Crystal; Space group; Functional; Result
Y5Ge3; P6_3/mcm; r2SCAN; near-Fermi-level density of states (DOS, window half-width ≈ 0.4 eV) 0.519 states/eV per atom
Hf2SeTe3; Pm; r2SCAN; theoretical band-gap energy 0.0 eV